Calculated properties

Q: What does hybrid DFT (HSE06) give for the (11-20) face of rubidium zinc phosphide (RbZnP) (P6_3/mmc) (slab thickness = 4.1 Å)?
A: The theoretical min. direct gap is 1.801 eV.

Q: What does hybrid DFT (HSE06) give for Sn2InSbTe5 (Cmc2_1)?
A: The theoretical min. direct gap is 1.338 eV.

Q: What does r2SCAN+SOC give for Cu2ZrSTe2 (C2/m)?
A: The theoretical min. direct gap is 0.606 eV.

Task: estimate the HISS+SOC result for the (100) surface of Ca4BiTe2Br (I4/mmm) (6.3 Å film).
Answer: theoretical min. direct gap 2.128 eV